{"formula": "TiSi2O6", "sg": "C2/c", "case": "at 600 K", "xc": "DFT-r2SCAN", "median free path ℓ of the phonons that carry heat [nm]": 11, "median phonon group velocity (heat-carrying modes) [km/s]": 3.9, "median τ of heat-carrying phonons [ps]": 3.0}
{"formula": "RbNdO2", "sg": "R-3m", "case": "at a temperature of 300 K", "xc": "DFT-r2SCAN", "median free path ℓ of the phonons that carry heat [nm]": 14, "median phonon group velocity (heat-carrying modes) [km/s]": 2.5, "median τ of heat-carrying phonons [ps]": 7.2}
{"formula": "X2-Lu2SiO5", "case": "at a temperature of 600 K", "xc": "DFT-r2SCAN", "median free path ℓ of the phonons that carry heat [nm]": 15, "median phonon group velocity (heat-carrying modes) [km/s]": 2.5, "median τ of heat-carrying phonons [ps]": 5.1}
{"formula": "Cs2Cd(SeO3)2", "sg": "R-3m", "case": "at a temperature of 300 K", "xc": "DFT-r2SCAN", "median free path ℓ of the phonons that carry heat [nm]": 9.3, "median phonon group velocity (heat-carrying modes) [km/s]": 1.7, "median τ of heat-carrying phonons [ps]": 5.7}
{"formula": "Al5As3Se3", "sg": "Pmm2", "case": "at 600 K", "xc": "DFT-r2SCAN", "median free path ℓ of the phonons that carry heat [nm]": 44, "median phonon group velocity (heat-carrying modes) [km/s]": 2.3, "median τ of heat-carrying phonons [ps]": 18}
{"formula": "Mn2HfTe4", "sg": "C2/m", "case": "at a temperature of 300 K", "xc": "r²SCAN+rVV10", "median free path ℓ of the phonons that carry heat [nm]": 12, "median phonon group velocity (heat-carrying modes) [km/s]": 1.7, "median τ of heat-carrying phonons [ps]": 7.9}
{"formula": "B2AsP", "sg": "P-4m2", "case": "at 300 K", "xc": "DFT-r2SCAN", "median free path ℓ of the phonons that carry heat [nm]": 730, "median phonon group velocity (heat-carrying modes) [km/s]": 4.6, "median τ of heat-carrying phonons [ps]": 150}
{"formula": "Tl2Mn2O7", "sg": "Fd-3m", "case": "at 600 K", "xc": "r²SCAN+U", "median free path ℓ of the phonons that carry heat [nm]": 2.6, "median phonon group velocity (heat-carrying modes) [km/s]": 2.7, "median τ of heat-carrying phonons [ps]": 1.6}